Calculated properties

formula	system	theory	remark	result
H-covered Ge(111) with one adatom bound to each topmost Ge	etch step (*Ge)Ge(OH)3 + HF(g) → *GeH + GeF(OH)3(g) (HF breaking the last Ge-Ge back bond; once the site has reacted with 2 H2O), A_cell = 1.25 nm²	r²SCAN+rVV10	its k-points omit Γ, so the gap may be too wide; may include the relief of strain in an etched pit	E_HOMO − E_vac of the slab (after the step, any gaseous product desorbed) -4.71 eV; lowest unoccupied energy level of the slab relative to vacuum after the reaction step and removal of any gaseous product -3.15 eV
(0001) face of beta-Si3N4 carrying 6.0 NH2 and 6.0 NH groups per square nanometer	etch step (*N)Si(OH)3 + H2O(g) → *NH + Si(OH)4(g) (H2O breaking the last Si-N back bond, with a neighbouring group of the surface as the proton's relay; once the site has reacted with 2 H2O), A_cell = 1.50 nm²	r²SCAN+rVV10	-	highest occupied orbital energy of the initial slab on the absolute vacuum scale -4.63 eV; vacuum-referenced lowest unoccupied eigenvalue of the slab prior to the step -0.66 eV; E_HOMO − E_vac of the slab (after the step, any gaseous product desorbed) -4.28 eV; lowest unoccupied energy level of the slab relative to vacuum after the reaction step and removal of any gaseous product -0.55 eV
α-cristobalite SiO2(101) with 4.9 NH2 per nm²	etch step (*O)3SiF + HF(g) → (*O)2SiF2 + *OH (HF breaking the Si-O back bond), 1.63 nm² cell	r²SCAN+rVV10	the surface is metastable, as it has a lower form	highest occupied orbital energy of the initial slab on the absolute vacuum scale -5.86 eV; vacuum-referenced lowest unoccupied eigenvalue of the slab prior to the step -0.60 eV; out-of-plane dipole change per cell at the transition state (relative to the surface before reaction, positive outwards) -0.15 e Å